Calculated properties

Q: What does r2SCAN meta-GGA give for TaW2Mo5 (space group P42/mmc)?
A: The mass per unit volume is 13.39 g cm⁻³, the average nearest-neighbor distance ⟨dNN⟩ is 2.737 Å, the unit-cell edge length a is 6.341 Å and the c is 6.341 Å.

Q: What does DFT (PBEsol) give for Zr3Ta4C7 (space group R3m, No. 160) ((0001) biaxial strain, ε = -3%)?
A: The mean atomic volume is 11.2 Å3/atom.

Q: What does SevenNet-l3i5 (machine-learned potential) give for Ir2As3N (space group P21, No. 4) (remark: doubtful: it relaxed to a cell whose proportions differ from the given one's by over 8%)?
A: The bulk elastic modulus is 132 GPa.

Task: estimate the DFT-LDA result for K2WCl4I2 (space group I4/mmm).
Answer: lowest q = 0 optical phonon frequency ν_opt (minus sign if imaginary) -47.71 cm^-1